First-principles data

Formula, System, expt., Theory, Frequency of the lowest Γ-point optical mode (negative values denote imaginary frequencies) [cm^-1], ε∞ (isotropic average), Isotropically averaged refractive index n(λ → ∞), Extraordinary minus ordinary refractive index
tetragonal ZrO2, (001) in-plane biaxial strain of -2%, "ZrO2 (tetragonal, P42/nmc): refractive index 2.05 (film, visible region, approximate); unstrained ZrO2 (phase not stated): size of the birefringence 0.07; unstrained ZrO2 (tetragonal, P42/nmc): electronic permittivity 4.9 (average over directions)", DFT (PBE), 111.0, 5.458, 2.336, -0.110